{"compound": "NiTe6O13", "space_group": "R-3", "system": "at T = 300 K", "method": "r2SCAN+U", "phonon frequency below which 50% of the heat is carried for a grain size of 100 nm [cm⁻¹]": 35, "phonon frequency below which 90% of the heat is carried for a grain size of 100 nm [cm⁻¹]": 195}
{"compound": "Na2Mg2FeH8", "space_group": "Pbam", "system": "p-type carriers", "method": "r2SCAN with spin–orbit coupling", "remark": "The holes are so heavy that they may hop rather than move in bands, which the calculation assumes", "thermoelectric power at 600 K and a carrier density of 1e+18 cm⁻³ [μV K⁻¹]": 851, "thermoelectric power at 600 K and a carrier density of 1e+19 cm⁻³ [μV K⁻¹]": 652, "thermoelectric power at 600 K and a carrier density of 1e+20 cm⁻³ [μV K⁻¹]": 454, "thermoelectric power at 600 K and a carrier density of 1e+21 cm⁻³ [μV K⁻¹]": 259}
{"compound": "perovskite BaZrS3", "system": "free carriers (electrons)", "method": "r2SCAN with spin–orbit coupling", "thermoelectric power at 900 K and a carrier density of 1e+18 cm⁻³ [μV K⁻¹]": -684, "thermoelectric power at 900 K and a carrier density of 1e+19 cm⁻³ [μV K⁻¹]": -488, "thermoelectric power at 900 K and a carrier density of 1e+20 cm⁻³ [μV K⁻¹]": -293, "thermoelectric power at 900 K and a carrier density of 1e+21 cm⁻³ [μV K⁻¹]": -112}
{"compound": "Ca3BiP", "space_group": "Pnma", "system": "electrons", "method": "r2SCAN with spin–orbit coupling", "thermoelectric power at 300 K and a carrier density of 1e+18 cm⁻³ [μV K⁻¹]": -442, "thermoelectric power at 300 K and a carrier density of 1e+19 cm⁻³ [μV K⁻¹]": -262, "thermoelectric power at 300 K and a carrier density of 1e+20 cm⁻³ [μV K⁻¹]": -114, "thermoelectric power at 300 K and a carrier density of 1e+21 cm⁻³ [μV K⁻¹]": -39}
{"compound": "Ba3Te2O9", "space_group": "P63/mmc", "system": "at T = 300 K", "method": "DFT (r2SCAN)", "50% thermal conductivity accumulation frequency [cm⁻¹]": 52, "90% thermal conductivity accumulation frequency [cm⁻¹]": 318}
{"compound": "CuCoO2 delafossite", "system": "at T = 300 K", "method": "r2SCAN+U", "phonon frequency below which 50% of the heat is carried for a grain size of 100 nm [cm⁻¹]": 203, "phonon frequency below which 90% of the heat is carried for a grain size of 100 nm [cm⁻¹]": 335}
{"compound": "RbBrO3", "space_group": "R3m", "method": "DFT (r2SCAN)", "ε∞": 2.73, "vibrational part of the static dielectric constant": 3.17, "n": 1.65, "double refraction": 0.133, "sub-gap reflectivity R": 0.061, "electronic polarisability [Å³ per formula unit]": 7.87}
{"compound": "TlF", "space_group": "Pbcm", "method": "r2SCAN and r2SCAN+rVV10", "wavenumber of the highest-lying longitudinal polar phonon [cm⁻¹]": 343}
{"compound": "Sr3Fe3NbSi2O14", "space_group": "P321", "method": "r2SCAN+U and HSE06", "stiffness coefficient c11 [GPa]": 132, "stiffness coefficient c12 [GPa]": 73.0, "stiffness coefficient c13 [GPa]": 72.1, "stiffness coefficient c33 [GPa]": 193, "stiffness coefficient c44 [GPa]": 42.1, "stiffness coefficient c14 [GPa]": -8.6}
{"compound": "Li2CuO2", "space_group": "Immm", "system": "at T = 300 K", "method": "DFT (r2SCAN)", "median heat-carrier speed in the most thermally conductive direction [km/s]": 3.3, "median relaxation time τ of the heat carriers in the direction of maximum thermal conductivity [ps]": 7.7}
{"compound": "ordered HgTe0.8Se0.2", "space_group": "R3m", "method": "HSE06 with spin–orbit coupling", "Sa (undoped, 300 K) [μV K⁻¹]": 5, "Sa (undoped, 600 K) [μV K⁻¹]": -24, "Sa (undoped, 900 K) [μV K⁻¹]": -32}
{"compound": "Ba2P2Se6", "space_group": "P21/c", "method": "r2SCAN+rVV10", "E_f [eV/atom]": -1.22}